Calculated properties

Compound & Symmetry & Functional & Remark & Energy of mixing from Ru2Co5Ge2Si2 and Ru2Pt5Ge2Si2 in the P3m1 structure [meV/atom] \\
\hline
Pt$_{3}$Co$_{2}$Ru$_{2}$Ge$_{2}$Si$_{2}$ & P3m1, No. 156 & MACE-MPA-0 (machine-learned potential) & doubtful: the cell and its end members may not have kept one structure & 41.07 \\
Pt$_{4}$CoRu$_{2}$Ge$_{2}$Si$_{2}$ & P3m1, No. 156 & MACE-MPA-0 (machine-learned potential) & doubtful: the cell and its end members may not have kept one structure & 40.40 \\